| Crystal | System | Method | Remark | Result |
|---|---|---|---|---|
| an O vacancy near the interface of amorphous HfO2 on amorphous In3GaZn2O8 | 1.7 Å into the amorphous In3GaZn2O8 from interface 1, at a site bonded to 1 Ga + 2 In + 1 Zn | DFT (r2SCAN) | one site in one model; a metastable level in HSE06; the glass itself may hold the carrier; the same calculation in HSE06 missed its lab check | (+1/0) charge transition level above the a-In₃GaZn₂O₈ VBM 0.59 eV |
| defect complex of an oxygen vacancy and an added hydrogen atom near the a-Al₂O₃/a-In₃GaZn₂O₈ heterointerface | depth in a-In₃GaZn₂O₈ = 2.6 Å, relative to interface 1 | HISS | one site in one model; one charge is only metastable; the glass itself may hold the carrier; the passivant doesn't stay bonded at the defect; includes a wider rearrangement of the stack; its depth differs with its charge; the same calculation in HSE06 missed its lab check | (+3/+2) charge transition level above the a-In₃GaZn₂O₈ VBM 3.93 eV |